We ran PBEsol + Kubo-Greenwood on randomly placed Co atoms on Cu sites in cubic Cu in No. 225 (2.9 per 100 host sites, ferromagnetic initial configuration, static lattice, directionally averaged) (remark: functionals differ widely on it; a cell was relaxed with other moments than it ended with) and found that its single-spin-channel residual resistivity ρ$_{0}$ (spin parallel to the initial magnetisation) is 3.1 μΩ-cm and its spin-down residual resistivity (spin antiparallel to the initial moments) is 50 μΩ-cm.